First-principles data

formula & symmetry & case & functional & remark & energy of substitution [eV] \\
\hline
InGa5P2As4 & Pmm2 & Cd substituting for Ga (site 1 of 5), 1 in 10 & optB88-vdW & doubtful: it includes the strain energy of another functional's geometry & 1.17 \\
Nb4GaC2P & P-6m2 & Sn substituting for Ga, 1 in 4 & DFT (PBEsol) & - & 0.26 \\
ZrTe3 & P21/m & Se substituting for Te (site 3 of 3), 1 in 24 & PET-OMat-S (machine-learned potential) & doubtful: it includes the strain energy of another functional's geometry & -0.24 \\
Ag$_2$ZnSnS$_4$ & I-42m, #121 & substitutional Hg on the Ag site (HgAg), site fraction 1/8 & PET-OMat-S+D3(BJ) (machine-learned potential) & - & 0.39 \\
CaMg$_4$Rh & Pmma, #51 & substitutional Ag on the Mg site (AgMg) (6-fold site), site fraction 1/16 & r²SCAN-L & doubtful: it includes the strain energy of another functional's geometry & 0.15 \\
1T-SiTe$_2$ & - & substitutional Ir on the Si site (IrSi), site fraction 1/9 & HSE06 hybrid DFT & doubtful: it includes the strain energy of another functional's geometry & -2.25 \\
rock-salt SnSe & Fm-3m, #225 & substitutional As on the Sn site (AsSn), site fraction 1/16 & HSE06 hybrid DFT & doubtful: the cells may differ in a second way, such as a distortion that only some of them made, so their differences needn't come from the stated change & 1.49 \\
Na2In2SiS6 & Cc & Sb substituting for S (site 1 of 6), 1 in 24 & HSE06 hybrid DFT & - & 2.44 \\
MgLaSc2Pd4 & R-3m & hafnium-on-scandium substitution (HfSc), 1/8 substitution & r²SCAN+SOC & doubtful: it includes the strain energy of another functional's geometry & 0.55 \\
Sr$_3$MgO & Pm-3m, #221 & substitutional B on the O site (BO), site fraction 1/8 & SevenNet-l3i5 (machine-learned potential) & - & 6.94 \\
TaNb$_2$C$_2$ & R-3m, #166 & substitutional Mo on the Nb site (MoNb), site fraction 1/14 & r2SCAN meta-GGA & - & 0.95 \\
ordered CdS$_{0.75}$Se$_{0.25}$ & C2/m, #12 & substitutional Cl on the S site (ClS) (site 2 of 2), site fraction 1/12 & MS1 & doubtful: it includes the strain energy of another functional's geometry & -0.71 \\
CrHfAs2 & P-3m1 & Zr substituting for Hf, 1 in 8 & PET-OMat-S (machine-learned potential) & - & -0.30 \\
orthorhombic perovskite KNbO$_3$ & - & substitutional Bi on the Nb site (BiNb), site fraction 1/6 & BEEF-vdW & doubtful: it includes the strain energy of another functional's geometry & 7.39 \\
In$_3$Al$_5$P$_6$As$_2$ & Pm, #6 & substitutional Hf on the In site (HfIn) (site 2 of 3), site fraction 1/6 & DFT (PBEsol) & - & 0.36 \\
SrCaNI & P-6m2, #187 & substitutional S on the I site (SI) (next to 6 Ca), site fraction 1/8 & DFT (PBEsol) & - & 1.07 \\
Ga7P2As4Sb & R3m & Pb substituting for Ga (site 3 of 7), 1 in 21 & DFT (PBEsol) & doubtful: it relaxed to a cell whose proportions differ from the given one's by over 8% & 1.83 \\
PdZn$_8$ & I4/mmm, #139 & substitutional Ag on the Zn site (AgZn) (next to 2 Pd and 10 Zn), site fraction 1/24 & SevenNet-0 (machine-learned potential) & - & -0.17 \\
SnSiGe2 & Pmc21 & Pb substituting for Sn (site 1 of 2), 1 in 8 & DFT-LDA & doubtful: it includes the strain energy of another functional's geometry & 0.56 \\
zinc-blende AlN & - & substitutional Te on the Al site (TeAl), site fraction 1/27 & DFT (PBEsol) & - & 8.53 \\
ordered Sn$_{0.375}$Ge$_{0.625}$ & Cm, #8 & substitutional Sb on the Sn site (SbSn) (site 3 of 3), site fraction 1/12 & DFT (PBEsol) & doubtful & 0.43 \\
HfSn$_3$O$_8$ & Cm, #8 & substitutional Nb on the Sn site (NbSn) (site 1 of 3), site fraction 1/9 & DFT (PBEsol) & - & -2.07 \\
Ti$_6$CSb$_2$ & P-62m, #189 & substitutional Cl on the C site (ClC), site fraction 1/6 & PET-MAD-S 1.6 (machine-learned potential) & - & 0.52 \\
GaAl2N2P & P1 & Sc substituting for Al (site 3 of 4), 1 in 8 & DFT (PBEsol) & - & -1.40 \\
AgIn$_5$ & I4/mcm, #140 & substitutional Pb on the In site (PbIn) (9-fold site), site fraction 1/20 & SevenNet-l3i5 (machine-learned potential) & - & 0.14 \\
SrPt2CuSi2 & P-3m1 & As substituting for Si, 1 in 8 & SOGGA & doubtful: it includes the strain energy of another functional's geometry & 0.60 \\
MgAg$_2$SnTe$_4$ & I-4, #82 & substitutional Cd on the Ag site (CdAg) (site 2 of 2), site fraction 1/8 & r2SCAN meta-GGA & doubtful & -0.37 \\
ringwoodite (Mg$_2$SiO$_4$) & - & substitutional Cu on the Si site (CuSi), site fraction 1/8 & r2SCAN meta-GGA & - & 9.93 \\
ZrCoSi & P4/nmm & As substituting for Si, 1 in 8 & HSE06 hybrid DFT & - & -0.30 \\
Mo$_4$InGeC$_2$ & P-6m2, #187 & substitutional N on the C site (NC), site fraction 1/8 & DFT-LDA & doubtful: it includes the strain energy of another functional's geometry & -0.73 \\
In$_5$GaSb$_6$ & Cm, #8 & substitutional As on the Sb site (AsSb) (site 4 of 6), site fraction 1/18 & vdW-DF2 & doubtful: it includes the strain energy of another functional's geometry & -0.10 \\
AgCuAl$_2$Te$_4$ & I-4, #82 & substitutional S on the Te site (STe), site fraction 1/16 & r2SCAN meta-GGA & - & -0.70 \\